## MgO, complex formed by a Na-for-Mg substitution and a N-for-O substitution (Na_Mg–N_O), defect charge +3, electron spin 1/2, point symmetry ~C1
r2SCAN on HSE06 geometries results
total magnesium spin population: 0.04 electrons
total nitrogen spin population: 0.53 electrons
total sodium spin population: 0.00 electrons
total oxygen spin population: 0.44 electrons